{"compound": "sodium lutetium fluoride (NaLuF4)", "space_group": "P4/mmm, #123", "method": "DFT (r2SCAN)", "net magnetic moment [μB per atom]": 0.00}